PbB₂Te₄ (I422, No. 97) / r2SCAN / bulk modulus B 35 GPa
GeBi₂Sb₂Te₇ (P3̄m1, No. 164) / LDA / bulk modulus B 44 GPa
PNO (Cc) / AM05 / bulk modulus B 54 GPa; vs experimental value: PNO (cristobalite-type, I-42d): bulk modulus 83 GPa (298 K, nonhydrostatic compression, Birch-Murnaghan fit spanning a subtle transition at 12-20 GPa, synchrotron X-ray diffraction)
iron aluminum germanide (FeAlGe) (P4/nmm, No. 129) / r2SCAN / bulk modulus B 145 GPa